Computed values

clean ruthenium (0001) surface, dimethylbis(methylcyclopentadienyl)hafnium adsorbed on a full inhibitor layer of butanethiol (bound by BuSH → C4H9S* + ½ H2; 5.7 per nm²), less one molecule per cell,, 1.57 nm² cell by r²SCAN+rVV10 (remark: not checked against measurements) -> molecular adsorption energy, E(surface + molecule) − E(surface) − E(molecule) -0.70 eV